DFT results

DFT-PBEsol gives AlN (space group P6$_3$mc, No. 186) (WZ, (10$\bar{1}$0)[$\bar{1}$2$\bar{1}$0] shear loading, other σ$_{ij}$ = 0) a true shear stress at a shear strain of 21% of 16.8 GPa and a true shear stress at a shear strain of 24.5% of 16.4 GPa. DFT-PBEsol predicts that Al (space group Fm$\bar{3}$m, No. 225) (shear plane (111), shear direction [11$\bar{2}$], constant isotropic confining pressure 8 GPa, all other stresses relaxed, stress and strain zeroed after pressurization) has a true shear stress at a shear strain of 1.4% of 0.62 GPa, a true shear stress at a shear strain of 3.5% of 1.50 GPa, a true shear stress at a shear strain of 7% of 2.84 GPa, a true shear stress at a shear strain of 10.5% of 3.70 GPa and a true shear stress at a shear strain of 14% of 4.23 GPa. RPBE predicts that SiO2 (space group P3121) (α-quartz structure, in shear on (01-11) along [2-1-10], other stresses relaxed) (remark: the indices depend on the axes' setting, which may be turned 180° about c from the usual one) has a true shear stress at a shear strain of 1.4% of 0.51 GPa, a true shear stress at a shear strain of 3.5% of 1.27 GPa, a true shear stress at a shear strain of 7% of 2.72 GPa, a true shear stress at a shear strain of 10.5% of 4.36 GPa, a true shear stress at a shear strain of 14% of 6.23 GPa and a true shear stress at a shear strain of 17.5% of 8.25 GPa. DFT-PBEsol gives SiC (space group P6$_3$mc, No. 186) (4H, relaxed (pure) shear in the (10$\bar{1}$0)[0001] system) a true shear stress at a shear strain of 1.4% of 2.20 GPa, a true shear stress at a shear strain of 3.5% of 5.48 GPa, a true shear stress at a shear strain of 7% of 10.9 GPa, a true shear stress at a shear strain of 10.5% of 16.1 GPa, a true shear stress at a shear strain of 14% of 20.9 GPa and a true shear stress at a shear strain of 17.5% of 25.3 GPa.